Computed values

Within r²SCAN, MoY2O2 in I4/mmm is found to have a C44 of 29.92 GPa, a highest zone-center phonon frequency of the computed cell of 518.6 cm^-1, a maximum site-projected spin moment of 3.122 μB, a ν_VRH of 0.287, an isotropic aggregate VP of 5.035 km/s and a transverse elastic wave velocity in the polycrystal of 2.750 km/s.
AgBaSb in P63/mmc was studied in r²SCAN, where its C44 equals 25.53 GPa, its ν_VRH equals 0.231, its isotropic aggregate VP equals 3.579 km/s, its transverse elastic wave velocity in the polycrystal equals 2.118 km/s and its θD from elastic constants equals 220.4 K.